Simulation summary

Formula, Symmetry, Case, Functional, Remark, Result
α-quartz SiO₂, "P3₂21, trigonal", "substitutional hafnium on the silicon site adjacent to an oxygen-site vacancy, spin magnetic moments of 0 and 1 μB in charge states +2 and +1, respectively, metastable in charge state +1", DD-r²SCAN, it has rearranged away from the named sites; one charge is never the lowest (negative U); an unsure charge correction; such values missed their lab check, "reorganization energy in charge state +2, from the optimized geometry of charge state +1 1.49 eV; reorganization energy in charge state +1, from the optimized geometry of charge state +2 2.40 eV"
β-Si₃N₄, "P6₃/m, hexagonal", "nitrogen-site vacancy, at the N site with 3 Si neighbors (average distance 1.74 Å), spin moment 1 μB in the -2 charge state and 0 μB in the -3 charge state", DD-r²SCAN, a lower electronic state was found; such values missed their lab check, "reorganization energy in charge state -2, from the optimized geometry of charge state -3 1.09 eV; Huang–Rhys factor on the q = -2 potential energy surface, starting from the q = -3 structure 19; effective harmonic phonon energy of the q = -2 potential energy curve in the -2/-3 configuration coordinate diagram 52 meV; reorganization energy in charge state -3, from the optimized geometry of charge state -2 0.96 eV; Huang–Rhys factor on the q = -3 potential energy surface, starting from the q = -2 structure 16; effective harmonic phonon energy of the q = -3 potential energy curve in the -2/-3 configuration coordinate diagram 52 meV"
diamond cubic Si, -, "sulfur at a substitutional site, M_tot = 1 μ_B at q = +1, M_tot = 0 μ_B at q = 0", HISS, such values missed their lab check, "reorganization energy in charge state +1, from the optimized geometry of charge state 0 0.02 eV; Huang–Rhys factor on the q = +1 potential energy surface, starting from the q = 0 structure 0.52; effective harmonic phonon energy of the q = +1 potential energy curve in the +1/0 configuration coordinate diagram 38 meV; reorganization energy in charge state 0, from the optimized geometry of charge state +1 0.02 eV; Huang–Rhys factor on the q = 0 potential energy surface, starting from the q = +1 structure 0.51; effective harmonic phonon energy of the q = 0 potential energy curve in the +1/0 configuration coordinate diagram 37 meV"
monoclinic ZrO₂, "P2₁/c, monoclinic", "substitutional rhodium on the zirconium site, M_tot = 2 μ_B at q = +1, M_tot = 1 μ_B at q = 0", r²SCAN, such values missed their lab check, "reorganization energy in charge state +1, from the optimized geometry of charge state 0 0.60 eV; Huang–Rhys factor on the q = +1 potential energy surface, starting from the q = 0 structure 12; effective harmonic phonon energy of the q = +1 potential energy curve in the +1/0 configuration coordinate diagram 37 meV; reorganization energy in charge state 0, from the optimized geometry of charge state +1 0.72 eV; Huang–Rhys factor on the q = 0 potential energy surface, starting from the q = +1 structure 15; effective harmonic phonon energy of the q = 0 potential energy curve in the +1/0 configuration coordinate diagram 39 meV"
m-HfO₂, -, "interstitial hydrogen adjacent to interstitial hydrogen, spin magnetic moments of 1 and 0 μB in charge states -1 and -2, respectively, metastable in charge state -2", DD-r²SCAN, one charge is never the lowest (negative U); the pair isn't bound at some charges; such values missed their lab check, "reorganization energy in charge state -1, from the optimized geometry of charge state -2 2.61 eV; reorganization energy in charge state -2, from the optimized geometry of charge state -1 2.33 eV"
wurtzite GaN, "P6₃mc, hexagonal", "substitutional antimony on the gallium site, M_tot = 0 μ_B at q = +2, M_tot = 1 μ_B at q = +1", HISS, such values missed their lab check, "reorganization energy in charge state +2, from the optimized geometry of charge state +1 1.10 eV; Huang–Rhys factor on the q = +2 potential energy surface, starting from the q = +1 structure 24; effective harmonic phonon energy of the q = +2 potential energy curve in the +2/+1 configuration coordinate diagram 43 meV; effective harmonic phonon energy of the q = +1 potential energy curve in the +2/+1 configuration coordinate diagram 38 meV; emission linewidth at 0 K for hole capture by the +1 charge state 0.54 eV"
corundum (Al₂O₃), -, "interstitial cobalt, M_tot = 1 μ_B at q = 0, M_tot = 0 μ_B at q = -1", HISS, one charge is never the lowest (negative U); a lower electronic state was found; such values missed their lab check, "reorganization energy in charge state 0, from the optimized geometry of charge state -1 2.00 eV; reorganization energy in charge state -1, from the optimized geometry of charge state 0 2.25 eV"
beta-Ga₂O₃, "C2/m, monoclinic", "oxygen-site vacancy, O site, CN = 3 (Ga), d_avg = 1.91 Å, M = 0 μB (q = +2), 1 μB (q = +1), metastable at q = +2", HSE, one charge is never the lowest (negative U); from an extrapolated curve; such values missed their lab check, "reorganization energy in charge state +1, from the optimized geometry of charge state +2 2.29 eV"